DFT results

PBEsol predicts that Li_Si in β-silicon nitride (P63/m, No. 176) (charge -3) (remark: its small supercell probably lowers the symmetry) has an on-site IFC of Li (softest axis) of 7.1 eV/Å², an on-site force constant of Li along the intermediate principal axis of 8.3 eV/Å² and a maximum principal value of the onsite force-constant tensor Φii of the lithium atom of 9.6 eV/Å².
r²SCAN predicts that Li_Zn in indium gallium zinc oxide (R3m, No. 160) (ordered model, charge -1) has a Li self-force constant (same in all directions) of 4.2 eV/Å².